r2SCAN gives Ba2SrTi3O9 (space group Cmmm) (+1.2% uniaxial strain along [100]) a maximum distance from Ba to its first-shell neighbors of 2.851 Å and a mean strain normal to the load axis of -0.264 %. r2SCAN predicts that Ba4Hf3ZrS12 (space group P-1, triclinic) (uniaxially strained by -3% along [001]) has a maximum distance from Ba to its first-shell neighbors of 3.469 Å and a mean strain normal to the load axis of 0.797 %. PBEsol predicts that BST 50/50 (space group Imm2, orthorhombic) has a maximum distance from Ba to its first-shell neighbors of 2.859 Å. PBE gives BaAu2PbO4 (space group C2/m) (+1.5% biaxial strain in the (001) plane) a maximum distance from Ba to its first-shell neighbors of 2.782 Å and an ε⊥ (normal to the (001) plane) of -1.562 %. PBEsol gives orthorhombic barium titanium oxide (at p = 5 GPa) a maximum distance from Ba to its first-shell neighbors of 2.839 Å and a ΔV/V0 of -3.414 %. PBEsol gives Ba2YTaF12 (space group C222) (-2% uniaxial strain along [010]) a maximum distance from Ba to its first-shell neighbors of 3.103 Å and a mean strain normal to the load axis of 0.918 %. PBE predicts that Ba2SI2 (space group Ibam) (+3% uniaxial strain along [010]) has a maximum distance from Ba to its first-shell neighbors of 2.989 Å and a mean strain normal to the load axis of -1.227 %. r2SCAN predicts that La-123 (LaBCO) (ε_biax = -1.5% in the (001) plane) has a maximum distance from Ba to its first-shell neighbors of 2.964 Å and an ε⊥ (normal to the (001) plane) of 1.273 %.